Computed values

[RPBE on r2SCAN geometries] V2N in P-31m, Ti migration by the vacancy mechanism, on V's site, paired with a vacancy of V, rich limits set by the pure elements or spontaneous vacancies, ignoring other compounds (remark: the same calculation in r2SCAN missed its lab check; a lower path may be missing; diffusion in real samples may be far faster): activation energy of diffusion with equilibrium vacancies, V-rich = 4.93 eV, activation energy of diffusion with equilibrium vacancies, N-rich = 3.66 eV
[RPBE on r2SCAN geometries] IrSi in #62, vacancy-mediated migration of lanthanum, on Si's site, paired with a vacancy of Si, axes b < a < c, rich limits set by the pure elements or spontaneous vacancies, ignoring other compounds (remark: the same calculation in r2SCAN missed its lab check; may not be converged with the cell's size; an upper bound; diffusion in real samples may be far faster): activation energy of diffusion with equilibrium vacancies, Ir-rich = 1.56 eV, activation energy of diffusion with equilibrium vacancies, Si-rich = 2.88 eV
[RPBE on r2SCAN geometries] ScAl in #221, vacancy-mediated migration of rhenium, on Al's site, paired with a vacancy of Al, rich limits set by the pure elements or spontaneous vacancies, ignoring other compounds (remark: the same calculation in r2SCAN missed its lab check; diffusion in real samples may be far faster): activation energy of diffusion with equilibrium vacancies, Sc-rich = 3.12 eV, activation energy of diffusion with equilibrium vacancies, Al-rich = 3.98 eV
[RPBE on r2SCAN geometries] TiAlN2 in #141, iron–vacancy pair moving on the nitrogen sublattice, an ordered alloy (remark: the same calculation in r2SCAN missed its lab check; a lower path may be missing; diffusion in real samples may be far faster): diffusion activation energy at the equilibrium vacancy concentration, N2 reference = 5.15 eV
[DFT (r2SCAN)] VN in #187, vacancy-mediated migration of magnesium, on V's site, paired with a vacancy of V, rich limits set by the pure elements or spontaneous vacancies, ignoring other compounds (remark: this method missed its lab check; a structure wasn't relaxed in its final electronic state; diffusion in real samples may be far faster): activation energy of diffusion with equilibrium vacancies, V-rich = 6.62 eV, activation energy of diffusion with equilibrium vacancies, N-rich = 3.91 eV
[RPBE on r2SCAN geometries] IrO2 in #136, vacancy-mediated migration of indium, on Ir's site, paired with a vacancy of Ir, rich limits set by the pure elements or spontaneous vacancies, ignoring other compounds (remark: the same calculation in r2SCAN missed its lab check; diffusion in real samples may be far faster): activation energy of diffusion with equilibrium vacancies, Ir-rich = 6.19 eV, activation energy of diffusion with equilibrium vacancies, O-rich = 4.37 eV
[optB86b-vdW on r2SCAN geometries] HfC in Fm-3m, Ir migration by the vacancy mechanism, on C's site, paired with a vacancy of C, rich limits set by the pure elements or spontaneous vacancies, ignoring other compounds (remark: the same calculation in r2SCAN missed its lab check; diffusion in real samples may be far faster): activation energy of diffusion with equilibrium vacancies, Hf-rich = 2.98 eV, activation energy of diffusion with equilibrium vacancies, C-rich = 4.40 eV
[optB86b-vdW on r2SCAN geometries] TaN in P-6m2, Ge migration by the vacancy mechanism, on N's site, paired with a vacancy of N, rich limits set by the pure elements or spontaneous vacancies, ignoring other compounds (remark: the same calculation in r2SCAN missed its lab check; may not be converged with the cell's size; diffusion in real samples may be far faster): activation energy of diffusion with equilibrium vacancies, Ta-rich = 6.19 eV, activation energy of diffusion with equilibrium vacancies, N-rich = 8.85 eV